{"compound": "wurtzite gallium mononitride", "space_group": "P6₃mc, #186", "system": "Fᵢ–In_Ga pair, charge 0, spin 1/2, about C1 symmetry, nucleus: In with 4 N at 2.12 to 2.14 Å, part of the defect, 3.44 Å from the atom with the most spin", "method": "PBEsol on HSE06 geometries", "remark": "this charge is never the stable one", "net spin on the atom (in its Voronoi cell) [electrons]": 0.000}
{"compound": "the aqueous conversion of [Zr(C9H6NO)(OH)(H2O)4]²⁺ (distorted pentagonal bipyramidal, singlet, ligand bound by 1 phenolic O and 1 ring N) to [Zr(C9H7NO)(OH)2(H2O)3]²⁺ (octahedral, singlet, ligand bound by 1 phenolic O, protonated at ring N)", "system": "balanced by liquid water; ligand, in any protonation state: 8-hydroxyquinolinate", "method": "PBE0-D3(BJ)/SMD//B3LYP-D4 with no outer waters", "remark": "not checked against measurements", "standard Gibbs energy change at 25 °C [kJ/mol]": -6.8}
{"compound": "O-O-bond-conserving cleavage of the Si-N bond of SiF₃-N(SiH₃)₂ by H₂O₂ in water (cluster model of silicon nitride)", "system": "etchant conc. 1 M, 3 added explicit waters, 2nd alternate to the lowest path located, associative type", "method": "ωB97M-V/SMD//B3LYP-D4", "remark": "this method missed its lab check; ωB97M-V's Si-N barriers are far below those from measured etch rates", "Gibbs energy barrier at 25 °C (largest rise from the reactants or any minimum reached first) [kJ/mol]": 55.0}
{"compound": "HfSiO4", "space_group": "I41/amd", "system": "N on O's site next to Si on Hf's site, in its lowest form at each charge", "method": "HSE06 hybrid DFT", "remark": "not checked against measurements", "lowest principal value of the elastic dipole (positive if it expands the crystal) (charge -1, Fermi level at the valence band top) [eV]": -15.2, "middle principal value of the elastic dipole (positive if it expands the crystal) (charge -1, Fermi level at the valence band top) [eV]": -5.8, "highest principal value of the elastic dipole (positive if it expands the crystal) (charge -1, Fermi level at the valence band top) [eV]": 7.7}
{"compound": "gas-phase dissociative electron attachment e⁻ + CoCp(CO)(thf) → Co(CO)(thf) + Cp⁻", "system": "thf: tetrahydrofuran", "method": "B2GP-PLYP-D3(BJ)//ωB97X-D3(BJ)", "remark": "not checked against measurements; a ground state's spin is unsure; spin-contaminated; an electronic state is unsure", "thermochemical threshold energy at 0 K [eV]": 1.09}
{"compound": "vitreous ZrSiO₄", "system": "one H2 molecule, at one cell's bottleneck, in a ring of 5 Zr, 4 Si and 9 O atoms, centred 2.04 Å from the nearest atom of the undisturbed glass, closest contact H to O 2.17 Å, at the transition state", "method": "r2SCAN+rVV10", "remark": "a learned potential made the glass", "Bader charge of the molecule [e]": 0.00, "bond length in the molecule [Å]": 0.739, "largest displacement of an atom of the glass [Å]": 0.29, "strain energy of the glass [eV]": 0.22}
{"compound": "HCOOH* → CHOH* + O* on Mo(110) precovered with 2.7 CH₂CHCH₂/nm²", "system": "1.12 nm² of surface per periodic cell", "method": "optB88-vdW//rev-vdW-DF2", "remark": "not checked against measurements; an adsorbed state may be short-lived", "reaction energy (each species adsorbed separately) [eV]": -1.14}
{"compound": "H-passivated 2×1 Si(100) surface with each dimer atom capped by a single H", "system": "one impact of a neutral 50 eV Ar atom, incident 55° off normal, on a line 1.74 Å from H 1.4 Å above the top and 0.54 Å from H 1.4 Å above the top, slab at 0 K, depth measured down from the highest host atom, negative above it", "method": "r2SCAN molecular dynamics", "remark": "one trajectory, not a mean", "gain in potential energy (at 0.8 fs) [eV]": 0.00, "gain in potential energy (at 5 fs) [eV]": 0.06, "gain in potential energy (at 9.2 fs) [eV]": 0.31, "gain in potential energy (at 13.4 fs) [eV]": 0.71, "gain in potential energy (at 17.6 fs) [eV]": 0.78, "gain in potential energy (at 21.9 fs) [eV]": 0.77}
{"compound": "indium gallium zinc oxide", "space_group": "P2/m, #10", "system": "Zn_Ga–W_In pair, Ga and Zn ordered in rows, charge 0, spin 1, on the In site with 6 O at a mean 2.19 Å, about Cs symmetry, nucleus: O with 1 Zn at 2.02 Å, 1 W at 2.03 Å and 2 In at 2.21 to 2.23 Å, 2.03 Å from the atom with the most spin, mean of 2 alike", "method": "r2SCAN on HSE06 geometries", "remark": "sensitive to the k-mesh", "quadrupole coupling eQVzz/h of ¹⁷O [MHz]": 0.84, "net spin on the atom (in its Voronoi cell) [electrons]": 0.046}
{"compound": "amorphous HfO₂ (6.7 F nm⁻²)", "system": "etch step *HfF4 + HF(g) → *HfF4-F + H (on 1 O), where F is shared with Hf (HF splitting its H-F bond), starting geometry around one Hf atom: Hf-O bonds of 1.96, 2.03, 2.03 Å, Hf-F bonds of 2.16, 2.18, 2.25, 2.43 Å, in a cell of 1.19 nm²", "method": "rev-vdW-DF2//r2SCAN+rVV10", "remark": "not checked against measurements; one patch of a glass that a learned potential made; one site of one small amorphous model; the surface is metastable, as it has a lower form", "adsorption energy before reaction (negative if bound) [eV]": -0.98}
{"compound": "a-InZnO (In:Zn = 2:1)", "system": "O atom (bonded to 2 In and 1 Zn; to 2 In and 2 Zn without the defect; 3.03 Å from the defect) at interstitial H (charge -1; as a hydroxyl; nearest metals Zn at 2.4 Å, Zn at 2.7 Å, Zn at 2.7 Å, In at 2.8 Å and In at 2.9 Å)", "method": "r2SCAN meta-GGA", "remark": "such values missed their lab check; a learned potential made the glass; it may ionize in a larger cell; metals trap two of the electrons, and in HSE06 such forms are almost never as stable as charge +1; includes a lasting rearrangement of the glass", "quadrupole coupling C_Q of ¹⁷O [MHz]": 5.21, "field-gradient asymmetry η": 0.06}
{"compound": "gaseous AsMe2(OtBu)", "system": "name: (tert-butoxy)dimethylarsine", "method": "B2GP-PLYP-D3(BJ)//ωB97X-D3(BJ)", "remark": "not checked against measurements; the ion is at best metastable", "adiabatic electron affinity [eV]": -0.65, "anion vertical detachment energy [eV]": 1.05}
{"compound": "wurtzite GaN alloyed with Mg and W at 12.5% and 4.17% of the cation sites, respectively", "system": "unstressed, disorder represented by a single Ga₄₀Mg₆W₂N₄₈ quasirandom cell", "method": "HSE06 on r2SCAN+rVV10 geometries", "remark": "this method missed its lab check", "calculated band gap (counting any defect levels) [eV]": 2.44}
{"compound": "NH₂ adsorbed on Ir(211) with an F precoverage of 12.8 nm⁻²", "system": "1.09 nm² of surface per periodic cell", "method": "rev-vdW-DF2", "remark": "the layer rearranges into a higher form than its reference, and a lower one may exist", "shortest bond from adsorbate N to surface Ir [Å]": 2.02, "longest N-H bond length within the adsorbate [Å]": 1.05}
{"compound": "single yttrium atom on the (110) face of tungsten", "method": "RPBE", "remark": "the same calculation in r2SCAN+rVV10 missed its lab check on metal adatoms", "adsorption energy from the free atom (negative if bound) [eV]": -4.784}
{"compound": "a-InGaO (In:Ga = 1:2)", "system": "Ga atom (with a share of the trapped electrons; neighbours O at 1.85, 1.90 and 1.96 Å; nearest metal In at 2.70 Å; 1.51 Å from the defect) at an O vacancy (charge 0; the missing O was bonded to 1 In and 2 Ga; nearest metals Ga at 1.5 Å, In at 1.9 Å, Ga at 2.4 Å, In at 3.2 Å and Ga at 3.6 Å)", "method": "HSE06 on r2SCAN geometries", "remark": "such values missed their lab check; a learned potential made the glass; the sign means little, as η is near 1", "quadrupole coupling C_Q of ⁷¹Ga [MHz]": 15.8, "field-gradient asymmetry η": 0.96}